Computed values

| compound | space group | case | theory | remark | result |
|---|---|---|---|---|---|
| Cu4In3GaO8 | P2/m | Cl substituting for O (site 3 of 4), 1 in 16 | DFT (PBEsol) | - | calculated HOMO-LUMO energy gap ΔEHL 0.000 eV |
| Sr6PdNi | P-31c | Pt substituting for Pd, 1 in 4 | HISS | doubtful: the moment doesn't fit the electron count, so bands are partly filled on this k-mesh | calculated HOMO-LUMO energy gap ΔEHL 0.000 eV; total spin moment per cell 1.5 μ_B; largest on-site spin moment 0.168 μ_B |
| K₈BC₇ | P2 | dopants on mutually distant sites | WC | - | calculated HOMO-LUMO energy gap ΔEHL 0.742 eV |
| CdHg6Te7 | R3m | neutral Te vacancy (site 2 of 7), 42-atom cell | DFT (PBEsol) | - | calculated HOMO-LUMO energy gap ΔEHL 0.016 eV |
| Ba5Pd2Sn | Fmmm | K substituting for Ba (site 3 of 3), 1 in 20 | HSE06 hybrid DFT | doubtful: the moment doesn't fit the electron count, so bands are partly filled on this k-mesh | calculated HOMO-LUMO energy gap ΔEHL 0.000 eV; total spin moment per cell 1.327 μ_B; largest on-site spin moment 0.019 μ_B |
| MnSe (manganese monoselenide) | Pmm2 | gallium replacing manganese (7-fold site), substitution level 1/12 | DFT (PBEsol) | - | calculated HOMO-LUMO energy gap ΔEHL 0.000 eV |
| Mo3VSeTe7 | P3m1 | Bi substituting for Te (site 6 of 7), 1 in 21 | r²SCAN+rVV10 | - | calculated HOMO-LUMO energy gap ΔEHL 0.000 eV |
| In3Ga4AlSb8 | Cm | neutral Sb-on-In antisite (site 1 of 3), 48-atom cell | M08-SO | doubtful: the step to a band edge, which was taken from another method's bands, may not hold here | calculated HOMO-LUMO energy gap ΔEHL 0.000 eV |
| BiMgRbCl₆ | P312 | neutral interstitial hydrogen, cell size N_atoms = 27 | M08-SO | - | calculated HOMO-LUMO energy gap ΔEHL 4.116 eV; total spin moment per cell 1 μ_B; largest on-site spin moment 0.500 μ_B |
| ordered In₀.₇₅Al₀.₂₅P₀.₆₂₅As₀.₃₇₅ | P1 | tin replacing phosphorus (site 3 of 5), substitution level 1/10 | DFT-LDA | - | calculated HOMO-LUMO energy gap ΔEHL 0.000 eV |
| SnIn₂CdAs₄ | I4̄2m | bismuth replacing tin, substitution level 1/4 | HSE06 hybrid DFT | - | calculated HOMO-LUMO energy gap ΔEHL 0.000 eV |
| Zn₃SSe₂ | P31m | iron replacing zinc (next to 4 Se), substitution level 1/18 | HSE06 hybrid DFT | - | calculated HOMO-LUMO energy gap ΔEHL 2.433 eV; total spin moment per cell 4 μ_B; largest on-site spin moment 3.534 μ_B |
| 2H-carborundum | - | tungsten replacing silicon, substitution level 1/36 | HSE06 hybrid DFT | - | calculated HOMO-LUMO energy gap ΔEHL 1.404 eV; total spin moment per cell 2 μ_B; largest on-site spin moment 1.354 μ_B |
| In₇As₄Sb₃ | R3 | silicon replacing arsenic (site 2 of 2), substitution level 1/8 | r2SCAN meta-GGA | - | calculated HOMO-LUMO energy gap ΔEHL 0.000 eV |
| MnLiSb | P4/nmm | sulfur replacing antimony, substitution level 1/8 | DFT (PBEsol) | - | calculated HOMO-LUMO energy gap ΔEHL 0.000 eV |
| rutile germanium(IV) oxide | - | gold replacing germanium, substitution level 1/8 | AM05 | - | calculated HOMO-LUMO energy gap ΔEHL 0.000 eV |
| GaAlTeSe | P3m1 | neutral Al vacancy (site 3 of 4), 48-atom cell | r²SCAN+D4 | - | calculated HOMO-LUMO energy gap ΔEHL 0.000 eV |
| BiLuBa₂O₆ | C2/m | neutral missing barium atom, cell size N_atoms = 30 | DD-r²SCANH | - | calculated HOMO-LUMO energy gap ΔEHL 0.000 eV; total spin moment per cell 2 μ_B; largest on-site spin moment 0.186 μ_B |
| Ga₄In₂AsSb₅ | P3m1 | - | HSE06 hybrid DFT | - | calculated HOMO-LUMO energy gap ΔEHL 0.145 eV |
| VMg₅O₆ | C2/m | neutral missing magnesium atom (site 1 of 3), cell size N_atoms = 36 | DSH | - | calculated HOMO-LUMO energy gap ΔEHL 0.717 eV; total spin moment per cell 7 μ_B; largest on-site spin moment 2.070 μ_B |
| ordered Cd₀.₂₅Zn₀.₇₅S | P4̄m2 | arsenic replacing sulfur (next to 2 Cd and 2 Zn), with 12.5% arsenic | r²SCAN0 | - | calculated HOMO-LUMO energy gap ΔEHL 0.000 eV |
| K2HfPoO6 | Fm-3m | - | DD-r²SCANH | - | calculated HOMO-LUMO energy gap ΔEHL 2.901 eV |
| ε-indium(II) selenide | - | - | DFT-LDA | - | calculated HOMO-LUMO energy gap ΔEHL 0.169 eV |
| SnCdCu₂S₃Se | Cm | - | HSE06 hybrid DFT | - | calculated HOMO-LUMO energy gap ΔEHL 1.005 eV |